First-principles data

| Formula | Case | Functional | Remark | Result |
|---|---|---|---|---|
| near-interface Si dangling bond (three Si–C back bonds) in SiO2/4H-SiC(11-20) after H addition | 0.8 Å into the 4H-SiC from interface 1 | HSE06 hybrid DFT | one site in one model | total spin magnetic moment (q = 0) 0.00 μB |
| V_O plus 2 N replacing 2 neighboring O, near the a-HfO2/a-In3GaZn2O8 heterointerface | 0.5 Å into the amorphous In3GaZn2O8 from interface 1 | HSE06 hybrid DFT | one site in one model | total spin magnetic moment (q = -2) 0.00 μB |
| Al on Ga's site with added H near the interface of amorphous SiO2 on amorphous InGaZnO4 (model 2) | 2.3 Å into the amorphous InGaZnO4 from interface 1 | HSE06 hybrid DFT | one site in one model | total spin magnetic moment (q = +1) 0.00 μB |
| Nb on Mo's site beside an adatom of H in free-standing monolayer 2H-MoS2 | - | HSE06 hybrid DFT | the same atoms are lower as another defect; such sites, shapes and spins missed their lab check | total magnetic moment (spin only) in charge state 0 0.0 μB; d(Nb–S) to the nearest neighbour at q = 0 2.42 Å; Bader charge of Nb for the defect in charge state 0 1.68 e; d(H–S) to the nearest neighbour at q = 0 1.35 Å; h_H above the outer atomic plane (q = 0) 1.26 Å; Bader charge of H for the defect in charge state 0 0.08 e |